Computed values

Within BEEF-vdW, Ag-site Ir in L12 AgPt3 (space group Pm-3m, No. 221) (on 1 of 8 sublattice sites) (remark: doubtful: it includes the strain energy of another functional's geometry) is found to have a substitution energy of 0.3 eV.